amorphous Ga-Zn mixed oxide with a molar Ga-to-Zn ratio of 5:1, O atom (bonded to 3 Ga; 2.27 Å from the defect) at an O vacancy (charge 0; the missing O was bonded to 3 Ga; nearest metals Ga at 1.5 Å, Ga at 1.5 Å, Ga at 2.4 Å, Ga at 2.9 Å and Ga at 3.3 Å) by HSE06 on r²SCAN geometries (remark: such values missed their lab check; a learned potential made the glass) => quadrupole coupling C_Q of ¹⁷O 4.56 MHz
amorphous In-Ga mixed oxide with a molar In-to-Ga ratio of 1:5, O atom (bonded to 3 Ga at 1.85 to 1.90 Å) (the 2nd highest in coupling of 3 such), quenched structure 7, no defects by LAK on r²SCAN geometries (remark: such values missed their lab check; a learned potential made the glass) => quadrupole coupling C_Q of ¹⁷O 5.44 MHz